[HISS] V_O + 2H defect close to the orthorhombic Hf0.5Zr0.5O2(100)/amorphous SiO2 interface, at a depth of 5.9 Å in orthorhombic Hf0.5Zr0.5O2, measured from interface 1 (remark: one site in one model; a metastable level in HSE06; the same calculation in HSE06 missed its lab check): ε(+2/+1) − E_VBM (orthorhombic Hf0.5Zr0.5O2) = 5.44 eV, ε(+1/0) − E_VBM (orthorhombic Hf0.5Zr0.5O2) = 2.64 eV